DFT (PBEsol) gives a W$_{\mathrm{In}}$ center in CuAl2-type AgIn$_{2}$ (1 in 16) an energy of substitution of 3.5 eV.

optPBE-vdW predicts that Cu substituting for Zn in CdZnSeTe [Pmn21] (1 in 8) (remark: doubtful: it includes the strain energy of another functional's geometry) has an energy of substitution of 1.3 eV.

r2SCAN+SOC predicts that a Si$_{\mathrm{Ga}}$ center in V$_{2}$GaC MAX phase (1 in 8) has an energy of substitution of 0.0 eV.

DFT (r2SCAN) gives a N$_{\mathrm{B}}$ center (9-fold site) in ZrNbB$_{2}$ [C2] (1 in 14) an energy of substitution of 1.0 eV.

DFT (r2SCAN) gives a N$_{\mathrm{O}}$ center (site 1 of 4) in K$_{2}$PbO$_{2}$ [P$\bar{1}$] (1 in 16) an energy of substitution of 4.9 eV.

optB88-vdW gives a Hf$_{\mathrm{Ta}}$ center in TaW$_{2}$Mo [P4/mmm] (1 in 8) (remark: doubtful: it includes the strain energy of another functional's geometry) an energy of substitution of 0.3 eV.

DFT (PBEsol) predicts that a Sn$_{\mathrm{Ti}}$ center (next to 3 C) in Ti$_{5}$Al$_{2}$C$_{2}$N [R$\bar{3}$m] (1 in 20) has an energy of substitution of 4.0 eV.

MACE-MPA-0 (machine-learned potential) predicts that a Fe$_{\mathrm{Ru}}$ center (site 3 of 3) in MgY$_{6}$Ru$_{5}$ [C2/m] (1 in 10) has an energy of substitution of 1.1 eV.

hybrid DFT (HSE06) predicts that a W$_{\mathrm{Mo}}$ center (next to 4 Mo, 1 Ta and 3 Ti) in Ti$_{3}$TaMo$_{8}$ [Immm] (1 in 24) has an energy of substitution of 0.2 eV.

r2SCAN+rVV10 gives a B$_{\mathrm{C}}$ center in Ti$_{2}$VCN$_{2}$ [I4mm] (1 in 5) an energy of substitution of 1.0 eV.

SevenNet-0 (machine-learned potential) gives Rh substituting for Si (4-fold site) in BaSi4O9 [P-6c2] (1 in 8) an energy of substitution of 7.9 eV.

DFT (PBEsol) gives a Ni$_{\mathrm{Pt}}$ center in Ca$_{2}$PtAu [Amm2] (1 in 6) an energy of substitution of 1.6 eV.

rev-vdW-DF2 predicts that a Br$_{\mathrm{Se}}$ center (site 2 of 2) in Cu$_{2}$Al$_{2}$Se$_{3}$Te [C2] (1 in 12) (remark: doubtful: it includes the strain energy of another functional's geometry) has an energy of substitution of 1.4 eV.

hybrid DFT (HSE06) gives a Mg$_{\mathrm{Na}}$ center in cubic NaO$_{3}$Cl (1 in 8) (remark: doubtful: it includes the strain energy of another functional's geometry) an energy of substitution of 2.6 eV.

r2SCAN+SOC gives a W$_{\mathrm{Pd}}$ center in A15 V$_{3}$Pd (1 in 8) an energy of substitution of 0.0 eV.

r2SCAN+rVV10 gives In substituting for Pb in α-PbO2 [Pbcn] (1 in 8) an energy of substitution of -0.2 eV.